Simulation summary

With TPSS, we obtain for an Al-on-Sn substitution (4-fold site) in SnCSi (P3m1, trigonal) (1 out of 8) (remark: doubtful: it includes the strain energy of another functional's geometry) a ΔE_sub of -1.3 eV.
Calculations on the (11-20) surface of AlBNP (P3m1) (9.5 Å film) with rev-vdW-DF2 yield an ionization potential (IP) of 5.3 eV.
Calculations on NbTa5N6 (P-62m, hexagonal) with MACE-MPA-0 (machine-learned potential) yield an elastic modulus C44 of 91.78 GPa, a max. Γ phonon freq. (computed cell) of 501.5 1/cm and an E_mix (ref. TaN and NbN, both P-62m) of -2.909 meV atom⁻¹.
With PBEsol, we obtain for ordered Ga0.8Al0.2As0.4P0.4Sb0.2 (Cm, monoclinic) a density ρ of 4.679 g/cc, an average nearest-neighbour interatomic distance of 2.410 Å, a unit cell dimension a of 20.79 Å, a lattice parameter b of 4.008 Å, a c-axis lattice parameter of 5.660 Å and an angle β between the conventional lattice vectors a and c of 105.7 °.
With SevenNet-0 (machine-learned potential), we obtain for Al2Sc2YN5 (C2/m, monoclinic) (remark: doubtful: the cell and its end members may not have kept one structure) an E_mix (ref. YSc4N5 and YAl4N5, both I4/m) of 22.56 meV atom⁻¹.
With optB88-vdW, we obtain for a W-on-Mo substitution in MoTaS4 (P-6m2, hexagonal) (1 out of 4) (remark: doubtful: it includes the strain energy of another functional's geometry) a ΔE_sub of 0.2 eV.
Calculations on the (001) surface of K4NaCl5 (I4/m) (9.2 Å film) with PBEsol yield an average nearest-neighbour interatomic distance of 2.956 Å, a slab thickness between the outermost nuclei of 6.184 Å and a minimum distance between any two atoms of 2.838 Å.
Calculations on a 2D sheet of PtZrSn2S4Se4 with HSE06 yield an E_vac − E_CBM of 5.3 eV.